First-principles data

Formula; Space group; System; Theory; Remark; Result; observed
Sr2CaO3; P-3m1; -; PBE; -; "hole effective mass mh* harmonically averaged over directions 0.846 m₀; isotropic shear modulus μ (Hill approximation) 59.11 GPa; modulus of elasticity (Hill average) 145.5 GPa; c11 166.3 GPa; c12 52.19 GPa"; -
rhombohedral LiICl2; R-3m; -; PBE; -; hole effective mass mh* harmonically averaged over directions 1.722 m₀; -
trigonal ordered W0.5Mo0.5S1.5Se0.5; P3m1; uniaxial ε_[1-100] = +3%, ε⊥ = 0; GFN1-xTB (tight binding); -; "hole effective mass mh* harmonically averaged over directions 0.768 m₀; E_strained − E_unstrained 7.972 meV atom⁻¹; uniaxial stress (tension positive) 4.628 GPa"; -
orthorhombic ordered PbZr0.5Ti0.5O3; Pmm2; -; PBE+U; doubtful; hole effective mass mh* harmonically averaged over directions 0.587 m₀; -
Hf2ZrO6; I4/mmm; at 4 GPa; PBE; doubtful; hole effective mass mh* harmonically averaged over directions 0.716 m₀; -
cubic CsF; Fm-3m; cell parameters taken from TlF; r2SCAN+rVV10; -; hole effective mass mh* harmonically averaged over directions 1.289 m₀; -
rhombohedral Cs2HfCl3I3; R3m; -; PBEsol; -; hole effective mass mh* harmonically averaged over directions 0.681 m₀; -
thenardite (Na2SO4); -; biaxial ε∥ = +4.5%, (001) plane; r2SCAN; doubtful; hole effective mass mh* harmonically averaged over directions 7.274 m₀; -
4H-SiC; P63mc; biaxial ε∥ = +1.5%, (0001) plane; PBE; -; "hole effective mass mh* harmonically averaged over directions 0.534 m₀; E_strained − E_unstrained 8.193 meV atom⁻¹; average in-plane stress (tensile positive) 8.172 GPa"; unstrained SiC (4H, P63mc): hole mass = 1 m_e (300 K)
BaSrZrPbO6; Pmmm; -; PBE; doubtful; hole effective mass mh* harmonically averaged over directions 1.187 m₀; -
monoclinic ordered HfSn0.5Ge0.5O4; C2/m; -; LDA; doubtful; hole effective mass mh* harmonically averaged over directions 1.799 m₀; -
rhombohedral ordered Sn0.5Ge0.5S; R3m; -; WC; -; hole effective mass mh* harmonically averaged over directions 0.179 m₀; -